Simulation summary

We ran r2SCAN+U+rVV10 on CoTcO4Br (P-1) and found that its energy of formation is -1.29 eV/atom.

When Rb2Cd3SiAs4 (Cm) is calculated with r2SCAN+rVV10, the energy of formation is -0.35 eV/atom.